Simulation summary

- Ge2Si13C (Cm), point defect V_Si^0 (site 2 of 13), calculated in a cell of 32 atoms: DFT (r2SCAN) density of states within about 0.4 eV of the Fermi level 0.139 states/eV per atom
- Fe2CoSn (F-43m), point defect In_Sn, on 1 of 8 sublattice sites: DFT (PBEsol) density of states within about 0.4 eV of the Fermi level 0.753 states/eV per atom, spin polarisation near the Fermi level -25.67 %, net spin moment of the cell 42.55 μB, largest spin moment on one atom 2.720 μB
- HfNbTi3C5 (R3m), neutral Ti-on-Nb antisite, 40-atom cell: DFT (PBEsol) density of states within about 0.4 eV of the Fermi level 0.209 states/eV per atom
- B20 NiSi (P213), Nb substituting for Si, 1 in 16: WC density of states within about 0.4 eV of the Fermi level 0.431 states/eV per atom